Compound; Space group; Functional; Rigidity modulus [GPa]; Tensile modulus [GPa]
tin dibromide; P-3m1; DFT-r2SCAN; 5; 13
KMgSb; P4/nmm; r²SCAN+rVV10; 16; 41